{"formula": "MgFeAl₆Si₂O₁₂(BO₃)₂", "sg": "Pmc2₁, orthorhombic", "xc": "r2SCAN+U", "B 2p electron count per atom (filled states)": 1.1, "mean energy of the filled boron 2p states measured from the valence band edge [eV]": -6.98, "O 2p electron count per atom (filled states)": 5.2, "mean energy of the filled oxygen 2p states measured from the valence band edge [eV]": -4.90}
{"formula": "Zr4InGaN2", "sg": "P-6m2", "xc": "r²SCAN", "Ga 4s electron count per atom (filled states)": 1.2, "occupied Ga 4s band center relative to the Fermi level [eV]": -6.22, "Ga 4p electron count per atom (filled states)": 2.2, "occupied Ga 4p band center relative to the Fermi level [eV]": -2.39, "N 2p electron count per atom (filled states)": 4.0, "occupied N 2p band center relative to the Fermi level [eV]": -5.37}
{"formula": "lanthanum nickel antimonide La₆NiSb₂", "sg": "P6̄2m, hexagonal", "xc": "r2SCAN+rVV10", "Sb 5s electron count per atom (filled states)": 1.5, "occupied Sb 5s band center relative to the Fermi level [eV]": -9.26, "Sb 5p electron count per atom (filled states)": 3.6, "occupied Sb 5p band center relative to the Fermi level [eV]": -2.60}
{"formula": "CsCO₂N₆", "sg": "P2₁/c, monoclinic", "xc": "r²SCAN", "Cs 5p electron count per atom (filled states)": 6.0, "mean energy of the filled cesium 5p states measured from the valence band edge [eV]": -5.88, "C 2p electron count per atom (filled states)": 2.2, "mean energy of the filled carbon 2p states measured from the valence band edge [eV]": -6.16, "O 2p electron count per atom (filled states)": 4.5, "mean energy of the filled oxygen 2p states measured from the valence band edge [eV]": -2.72}
{"formula": "YSbTe", "sg": "P4/nmm", "xc": "r2SCAN+rVV10", "Te 5p electron count per atom (filled states)": 4.5, "occupied Te 5p band center relative to the Fermi level [eV]": -2.36}
{"formula": "Tm-Au compound TmAu₃", "sg": "Pmmn, orthorhombic", "xc": "r²SCAN", "Tm 5d electron count per atom (filled states)": 2.3, "occupied Tm 5d band center relative to the Fermi level [eV]": -3.34, "Au 5d electron count per atom (filled states)": 9.6, "occupied Au 5d band center relative to the Fermi level [eV]": -4.73}
{"formula": "Ni-Pt-Cu compound NiPtCu₂", "sg": "C2/m, monoclinic", "xc": "r²SCAN", "Ni 3d electron count per atom (filled states)": 8.9, "occupied Ni 3d band center relative to the Fermi level [eV]": -1.53, "Pt 5d electron count per atom (filled states)": 9.1, "occupied Pt 5d band center relative to the Fermi level [eV]": -3.67, "Cu 3d electron count per atom (filled states)": 9.8, "occupied Cu 3d band center relative to the Fermi level [eV]": -2.63}
{"formula": "SrMgRu2O8", "sg": "P-3m1", "xc": "r²SCAN", "Ru 4d electron count per atom (filled states)": 5.4, "mean energy of the filled ruthenium 4d states measured from the valence band edge [eV]": -5.80, "O 2p electron count per atom (filled states)": 4.9, "mean energy of the filled oxygen 2p states measured from the valence band edge [eV]": -3.96}
{"formula": "CrTi3Sb2(PO4)6", "sg": "P1", "xc": "r2SCAN+U", "Cr 3d electron count per atom (filled states)": 4.0, "mean energy of the filled chromium 3d states measured from the valence band edge [eV]": -4.48, "Ti 3d electron count per atom (filled states)": 1.9, "mean energy of the filled titanium 3d states measured from the valence band edge [eV]": -5.62, "Sb 5s electron count per atom (filled states)": 1.8, "mean energy of the filled antimony 5s states measured from the valence band edge [eV]": -8.41}
{"formula": "Ba₂VO₄Cl", "sg": "Pbcm, orthorhombic", "xc": "r²SCAN", "Ba 5p electron count per atom (filled states)": 6.0, "mean energy of the filled barium 5p states measured from the valence band edge [eV]": -9.94, "V 3d electron count per atom (filled states)": 3.0, "mean energy of the filled vanadium 3d states measured from the valence band edge [eV]": -2.53, "O 2p electron count per atom (filled states)": 5.0, "mean energy of the filled oxygen 2p states measured from the valence band edge [eV]": -1.52}
{"formula": "BaRhOF₄", "sg": "Pbcm, orthorhombic", "xc": "r²SCAN", "F 2p electron count per atom (filled states)": 5.7, "occupied F 2p band center relative to the Fermi level [eV]": -3.91}
{"formula": "C28H22N4O2", "sg": "P-1", "xc": "r2SCAN+rVV10", "C 2p electron count per atom (filled states)": 2.8, "mean energy of the filled carbon 2p states measured from the valence band edge [eV]": -4.73, "H 1s electron count per atom (filled states)": 0.7, "mean energy of the filled hydrogen 1s states measured from the valence band edge [eV]": -5.90, "O 2p electron count per atom (filled states)": 4.6, "mean energy of the filled oxygen 2p states measured from the valence band edge [eV]": -3.23}
{"formula": "C8H24AsInSi2", "sg": "P-1", "xc": "r2SCAN+rVV10", "In 5s electron count per atom (filled states)": 1.0, "mean energy of the filled indium 5s states measured from the valence band edge [eV]": -4.38, "In 5p electron count per atom (filled states)": 1.5, "Si 3p electron count per atom (filled states)": 2.0, "C 2p electron count per atom (filled states)": 3.7, "mean energy of the filled carbon 2p states measured from the valence band edge [eV]": -4.18}
{"formula": "Ac(CN₂)Br", "sg": "P2₁/m, monoclinic", "xc": "r²SCAN", "N 2p electron count per atom (filled states)": 3.8, "mean energy of the filled nitrogen 2p states measured from the valence band edge [eV]": -2.73, "Br 4p electron count per atom (filled states)": 5.3, "mean energy of the filled bromine 4p states measured from the valence band edge [eV]": -1.90}
{"formula": "palladium platinum antimonide PdPtSb₄", "sg": "P2₁/c, monoclinic", "xc": "r²SCAN", "Sb 5p electron count per atom (filled states)": 3.3, "occupied Sb 5p band center relative to the Fermi level [eV]": -3.21}
{"formula": "strontium nickel phosphide SrNi₂P₃", "sg": "P2₁/c, monoclinic", "xc": "r²SCAN", "Ni 3d electron count per atom (filled states)": 8.9, "mean energy of the filled nickel 3d states measured from the valence band edge [eV]": -2.07, "P 3p electron count per atom (filled states)": 3.9, "mean energy of the filled phosphorus 3p states measured from the valence band edge [eV]": -3.70}
{"formula": "Sc-Hf-Fe-Ru compound ScHfFeRu", "sg": "F4̄3m, cubic", "xc": "r²SCAN", "Ru 4d electron count per atom (filled states)": 7.5, "occupied Ru 4d band center relative to the Fermi level [eV]": -2.20}
{"formula": "C6H7NS", "sg": "Pc", "xc": "r2SCAN+rVV10", "S 3p electron count per atom (filled states)": 4.5, "mean energy of the filled sulfur 3p states measured from the valence band edge [eV]": -1.58}
{"formula": "vanadium cobalt iridium silicide V₂CoIrSi₂", "sg": "Pm, monoclinic", "xc": "r²SCAN", "Si 3p electron count per atom (filled states)": 3.1, "mean energy of the filled silicon 3p states measured from the valence band edge [eV]": -3.26}
{"formula": "Pd3SnSb2", "sg": "P21/m", "xc": "r²SCAN", "Sb 5s electron count per atom (filled states)": 1.7, "occupied Sb 5s band center relative to the Fermi level [eV]": -9.53, "Sb 5p electron count per atom (filled states)": 3.2, "occupied Sb 5p band center relative to the Fermi level [eV]": -3.62}
{"formula": "La2NiCu3Si4", "sg": "P-4m2", "xc": "r²SCAN", "La 5d electron count per atom (filled states)": 2.4, "occupied La 5d band center relative to the Fermi level [eV]": -2.79, "La 4f electron count per atom (filled states)": 0.2, "occupied La 4f band center relative to the Fermi level [eV]": -2.10, "Ni 3d electron count per atom (filled states)": 8.9, "occupied Ni 3d band center relative to the Fermi level [eV]": -1.93}
{"formula": "Sr3Sc(BO3)3", "sg": "R-3", "xc": "r²SCAN", "Sc 3d electron count per atom (filled states)": 1.2, "mean energy of the filled scandium 3d states measured from the valence band edge [eV]": -3.08, "B 2p electron count per atom (filled states)": 1.0, "mean energy of the filled boron 2p states measured from the valence band edge [eV]": -4.07, "O 2p electron count per atom (filled states)": 5.1, "mean energy of the filled oxygen 2p states measured from the valence band edge [eV]": -2.36}
{"formula": "Ta-Mo-Fe compound Ta₄MoFe", "sg": "P4/mmm, tetragonal", "xc": "r²SCAN", "Ta 5d electron count per atom (filled states)": 4.0, "occupied Ta 5d band center relative to the Fermi level [eV]": -2.20, "Mo 4d electron count per atom (filled states)": 5.4, "occupied Mo 4d band center relative to the Fermi level [eV]": -2.05, "Fe 3d electron count per atom (filled states)": 6.8, "occupied Fe 3d band center relative to the Fermi level [eV]": -2.11}
{"formula": "Na-Au-Zn compound Na₂AuZn₃", "sg": "R3̄m, rhombohedral", "xc": "r²SCAN", "Au 5d electron count per atom (filled states)": 9.8, "occupied Au 5d band center relative to the Fermi level [eV]": -4.87, "Zn 3d electron count per atom (filled states)": 10, "occupied Zn 3d band center relative to the Fermi level [eV]": -7.63}
{"formula": "Y-Sc-Mg compound YSc₅Mg₄", "sg": "P4/mmm, tetragonal", "xc": "r²SCAN", "Y 4d electron count per atom (filled states)": 2.3, "occupied Y 4d band center relative to the Fermi level [eV]": -0.86, "Sc 3d electron count per atom (filled states)": 2.0, "occupied Sc 3d band center relative to the Fermi level [eV]": -0.86}
{"formula": "Hf-Pd-In compound Hf₂Pd₉In", "sg": "P4/mmm, tetragonal", "xc": "r²SCAN", "Hf 5d electron count per atom (filled states)": 2.7, "occupied Hf 5d band center relative to the Fermi level [eV]": -3.19, "Pd 4d electron count per atom (filled states)": 9.3, "occupied Pd 4d band center relative to the Fermi level [eV]": -2.96, "In 5s electron count per atom (filled states)": 1.2, "occupied In 5s band center relative to the Fermi level [eV]": -5.61}
{"formula": "Y2MnPt3Si4", "sg": "P-4m2", "xc": "r²SCAN", "Y 4d electron count per atom (filled states)": 2.2, "occupied Y 4d band center relative to the Fermi level [eV]": -2.91, "Mn 3d electron count per atom (filled states)": 5.6, "occupied Mn 3d band center relative to the Fermi level [eV]": -3.05, "Pt 5d electron count per atom (filled states)": 8.9, "occupied Pt 5d band center relative to the Fermi level [eV]": -4.71}
{"formula": "barium cobalt oxide BaCo₂O₄", "sg": "Pmmn, orthorhombic", "xc": "r2SCAN+U", "Ba 5p electron count per atom (filled states)": 5.8, "mean energy of the filled barium 5p states measured from the valence band edge [eV]": -11.65, "Co 3d electron count per atom (filled states)": 7.2, "mean energy of the filled cobalt 3d states measured from the valence band edge [eV]": -1.97, "O 2p electron count per atom (filled states)": 5.1, "mean energy of the filled oxygen 2p states measured from the valence band edge [eV]": -3.14}
{"formula": "Pd8GaSb2", "sg": "C2/m", "xc": "r²SCAN", "Pd 4d electron count per atom (filled states)": 9.4, "occupied Pd 4d band center relative to the Fermi level [eV]": -2.90, "Ga 4s electron count per atom (filled states)": 1.2, "occupied Ga 4s band center relative to the Fermi level [eV]": -7.15, "Ga 4p electron count per atom (filled states)": 2.1, "occupied Ga 4p band center relative to the Fermi level [eV]": -3.54}
{"formula": "Au-Pb compound AuPb₃", "sg": "I4̄2m, tetragonal", "xc": "r²SCAN", "Au 5d electron count per atom (filled states)": 9.6, "occupied Au 5d band center relative to the Fermi level [eV]": -4.67, "Pb 6s electron count per atom (filled states)": 1.8, "occupied Pb 6s band center relative to the Fermi level [eV]": -8.22, "Pb 6p electron count per atom (filled states)": 2.2, "occupied Pb 6p band center relative to the Fermi level [eV]": -2.92}
{"formula": "Pd-Cu-Au compound PdCu₄Au", "sg": "P2₁/m, monoclinic", "xc": "r²SCAN", "Pd 4d electron count per atom (filled states)": 9.5, "occupied Pd 4d band center relative to the Fermi level [eV]": -2.75, "Cu 3d electron count per atom (filled states)": 9.8, "occupied Cu 3d band center relative to the Fermi level [eV]": -2.60, "Au 5d electron count per atom (filled states)": 9.7, "occupied Au 5d band center relative to the Fermi level [eV]": -5.06}
{"formula": "BaBi3", "sg": "C2/m", "xc": "r2SCAN+rVV10", "Ba 5p electron count per atom (filled states)": 6.0, "occupied Ba 5p band center relative to the Fermi level [eV]": -14.02, "Bi 6s electron count per atom (filled states)": 1.8, "occupied Bi 6s band center relative to the Fermi level [eV]": -10.80, "Bi 6p electron count per atom (filled states)": 3.5, "occupied Bi 6p band center relative to the Fermi level [eV]": -2.38}